Computed values

When Ti₃Ru₄Al (No. 166) is calculated with r2SCAN, the average Bader volume per Ti atom is 9.0 Å^3, the average Bader volume per Ru atom is 20.0 Å^3 and the average Bader volume per Al atom is 6.0 Å^3.